| compound | symmetry | functional | result |
|---|---|---|---|
| YbNbF₇ | P2₁/m, monoclinic | r2SCAN | ⟨q_Bader⟩(Yb) 2.13 e; ⟨q_Bader⟩(Nb) 2.94 e; ⟨q_Bader⟩(F) -0.73 e |
| Au8In2Al3 | Cmmm | r2SCAN | ⟨q_Bader⟩(Au) -0.96 e; ⟨q_Bader⟩(In) 0.79 e; ⟨q_Bader⟩(Al) 2.04 e |
| K₃PbPu₃Se₈ | R3̄m, rhombohedral | r2SCAN+rVV10 | ⟨q_Bader⟩(K) 0.81 e; ⟨q_Bader⟩(Pb) 0.90 e; ⟨q_Bader⟩(Pu) 1.81 e; ⟨q_Bader⟩(Se) -1.10 e |
| Mn₂Pt₅Al | Pbam, orthorhombic | r2SCAN | ⟨q_Bader⟩(Mn) 1.08 e; ⟨q_Bader⟩(Pt) -0.86 e; ⟨q_Bader⟩(Al) 2.17 e |
| V₅Ir₂Pt₄ | Pbam, orthorhombic | r2SCAN | ⟨q_Bader⟩(V) 1.24 e; ⟨q_Bader⟩(Ir) -1.03 e; ⟨q_Bader⟩(Pt) -1.04 e |
| Mg3Zr2Ti2 | Cmmm | r2SCAN | ⟨q_Bader⟩(Mg) 0.32 e; ⟨q_Bader⟩(Zr) -0.61 e; ⟨q_Bader⟩(Ti) 0.13 e |
| MnAl₂Ge | Cmcm, orthorhombic | r2SCAN | ⟨q_Bader⟩(Mn) -1.07 e; ⟨q_Bader⟩(Al) 1.10 e; ⟨q_Bader⟩(Ge) -1.12 e |
| La2YbRhO6 | P21/c | r2SCAN | ⟨q_Bader⟩(La) 2.13 e; ⟨q_Bader⟩(Yb) 2.04 e; ⟨q_Bader⟩(Rh) 1.36 e; ⟨q_Bader⟩(O) -1.28 e |
| Ti₂Nb | P2₁/m, monoclinic | r2SCAN | ⟨q_Bader⟩(Ti) 0.44 e; ⟨q_Bader⟩(Nb) -0.88 e |
| La₂Ni₄ZnAs₃ | P4̄m2, tetragonal | r2SCAN | ⟨q_Bader⟩(La) 1.54 e; ⟨q_Bader⟩(Ni) -0.22 e; ⟨q_Bader⟩(Zn) 0.06 e; ⟨q_Bader⟩(As) -0.76 e |
| Y₂S₃ | Ia3̄, cubic | r2SCAN+rVV10 | ⟨q_Bader⟩(Y) 2.05 e; ⟨q_Bader⟩(S) -1.37 e |
| KAuC₂ | P4/mmm, tetragonal | r2SCAN | ⟨q_Bader⟩(K) 0.85 e; ⟨q_Bader⟩(Au) 0.14 e; ⟨q_Bader⟩(C) -0.49 e |
| Fr₂NpS₃ | C2/c, monoclinic | r2SCAN+rVV10 | ⟨q_Bader⟩(Fr) 0.82 e; ⟨q_Bader⟩(Np) 1.94 e; ⟨q_Bader⟩(S) -1.19 e |
| KYMgSe₃ | Cmcm, orthorhombic | r2SCAN+rVV10 | ⟨q_Bader⟩(K) 0.83 e; ⟨q_Bader⟩(Y) 1.97 e; ⟨q_Bader⟩(Mg) 1.63 e; ⟨q_Bader⟩(Se) -1.48 e |
| GaSe₂ | P1, triclinic | r2SCAN+rVV10 | ⟨q_Bader⟩(Ga) 1.04 e; ⟨q_Bader⟩(Se) -0.52 e |
| Y₂Pd₃CuSn₄ | P4̄m2, tetragonal | r2SCAN | ⟨q_Bader⟩(Y) 1.75 e; ⟨q_Bader⟩(Pd) -1.08 e; ⟨q_Bader⟩(Cu) -0.32 e; ⟨q_Bader⟩(Sn) 0.02 e |
| Mn5SnO12 | C2/m | r2SCAN+U+rVV10 | ⟨q_Bader⟩(Mn) 1.99 e; ⟨q_Bader⟩(Sn) 2.55 e; ⟨q_Bader⟩(O) -1.04 e |
| MgGe₂Br₆ | C2/m, monoclinic | r2SCAN+rVV10 | ⟨q_Bader⟩(Mg) 1.71 e; ⟨q_Bader⟩(Ge) 1.00 e; ⟨q_Bader⟩(Br) -0.62 e |
| Pd₄Au₂Ga | P1, triclinic | r2SCAN | ⟨q_Bader⟩(Pd) -0.10 e; ⟨q_Bader⟩(Au) -0.15 e; ⟨q_Bader⟩(Ga) 0.73 e |
| C₂₀H₂₈N₄NiO₁₄ | P1̄, triclinic | r2SCAN+rVV10 | ⟨q_Bader⟩(N) -1.35 e; ⟨q_Bader⟩(H) 0.42 e; ⟨q_Bader⟩(Ni) 1.36 e; ⟨q_Bader⟩(C) 0.50 e; ⟨q_Bader⟩(O) -1.27 e |
| KBiHg₂F₈ | Pmmm, orthorhombic | r2SCAN | ⟨q_Bader⟩(K) 0.89 e; ⟨q_Bader⟩(Bi) 2.27 e; ⟨q_Bader⟩(Hg) 1.37 e; ⟨q_Bader⟩(F) -0.74 e |
| Mg₂Zn₆Ga | P3̄m1, trigonal | r2SCAN | ⟨q_Bader⟩(Mg) 1.56 e; ⟨q_Bader⟩(Zn) -0.35 e; ⟨q_Bader⟩(Ga) -0.98 e |
| Ca2Ni4SbAs3 | P-4m2 | r2SCAN | ⟨q_Bader⟩(Ca) 1.41 e; ⟨q_Bader⟩(Ni) -0.19 e; ⟨q_Bader⟩(Sb) -0.02 e; ⟨q_Bader⟩(As) -0.68 e |
| clinopyroxene ZnSiO₃ | C2/c, monoclinic | r2SCAN | ⟨q_Bader⟩(Zn) 1.39 e; ⟨q_Bader⟩(Si) 3.33 e; ⟨q_Bader⟩(O) -1.58 e |